DFT results

Q: What does r2SCAN give for Ba substituting for Sr (14-fold site) in Sr5Al6 in P-6m2 (1 in 20)?
A: The substitutional energy is 0.10 eV.

Task: estimate the r2SCAN+rVV10 result for Pt on the Ni site in Ni2As in Fm-3m (1/16 substitution).
Answer: substitutional energy 0.31 eV

Task: estimate the PBEsol result for La on the Sc site in ScCu2O4 in C2/c (1/4 substitution) (remark: doubtful: it relaxed to a cell whose proportions differ from the given one's by over 8%).
Answer: substitutional energy 0.11 eV

Q: What does vdW-DF2 give for C substituting for N (site 2 of 2) in CdSiN2 in Pna21 (1 in 16) (remark: doubtful: it includes the strain energy of another functional's geometry)?
A: The substitutional energy is 3.07 eV.

Q: What does HSE06 give for Be on the Ag site in chalcopyrite AgGaTe2 (1/8 substitution) (remark: doubtful)?
A: The substitutional energy is 1.15 eV.

Q: What does PBEsol give for As substituting for Si in Mn2FeSi in I4/mmm (1 in 8) (remark: doubtful)?
A: The substitutional energy is 1.04 eV.

Q: What does N12 give for As on the S site in CuAu-type CuInS2 (1/16 substitution)?
A: The substitutional energy is 1.44 eV.

Task: estimate the HSE06 result for Sb substituting for Si in Co2HfSi2 in I4/mmm (1 in 10).
Answer: substitutional energy 2.40 eV